First-principles data

Q: What does r2SCAN+rVV10 give for RuInGa2 in P4_2/mnm?
A: The magnetization M is 0.00 μ_B/atom.

Q: What does DFT (PBEsol) give for Mo2Co in I4/mcm?
A: The magnetization M is 0.00 μ_B/atom.

Task: estimate the r2SCAN+rVV10 result for CuSb2 in Fm-3m.
Answer: magnetization M 0.00 μ_B/atom

Task: estimate the r2SCAN meta-GGA result for inverse perovskite Lu3InN.
Answer: magnetization M 0.00 μ_B/atom

Q: What does r2SCAN meta-GGA give for Li2CaAg4 in I4/mmm?
A: The magnetization M is 0.00 μ_B/atom.

Task: estimate the r2SCAN meta-GGA result for PtSnO4 in C2/m.
Answer: magnetization M 0.00 μ_B/atom

Task: estimate the HSE06 hybrid DFT result for BaWNF5 in Pna2_1.
Answer: magnetization M 0.00 μ_B/atom

Q: What does r2SCAN meta-GGA give for CuScS2 in P6_3mc?
A: The magnetization M is 0.00 μ_B/atom.